Ga substituting for Cd (site 1 of 3) in Cd6ZnS7 (space group F222) (1 in 12) was studied in MS1 (remark: doubtful: it includes the strain energy of another functional's geometry), where its substitution energy equals 1.08 eV.

An arsenic dopant on a zinc site in Cu$_{2}$ZnSnS$_{4}$ (space group I$\bar{4}$) (1 in 4) was studied in r2SCAN, where its substitution energy equals 3.79 eV.

Within TM, an indium dopant on a germanium site (site 1 of 2) in Pd$_{2}$Ge (space group P31m) (1 in 9) (remark: doubtful: it includes the strain energy of another functional's geometry) is found to have a substitution energy of 1.24 eV.

Within PBEsol, a silver dopant on a platinum site (14-fold site) in Pt$_{3}$NiAl$_{4}$ (space group P4/mmm) (1 in 12) is found to have a substitution energy of 1.39 eV.

Within r²SCAN-L, a niobium dopant on a chromium site in L12 CrPt$_{3}$ (space group Pm$\bar{3}$m) (1 in 8) (remark: doubtful: it includes the strain energy of another functional's geometry) is found to have a substitution energy of -1.87 eV.

A magnesium dopant on a cobalt site in L21 FeCo$_{2}$Ge (1 in 16) was studied in PBEsol, where its substitution energy equals 1.36 eV.

A lead dopant on a gallium site (site 1 of 2) in In$_{3}$Ga$_{2}$AlN$_{6}$ (space group R3) (1 in 4) was studied in HSE06 (remark: doubtful: it includes the strain energy of another functional's geometry), where its substitution energy equals 3.13 eV.

I substituting for Se in MgHg3Se4 (space group P-43m) (1 in 16) was studied in HSE06 (remark: doubtful: it includes the strain energy of another functional's geometry), where its substitution energy equals 0.71 eV.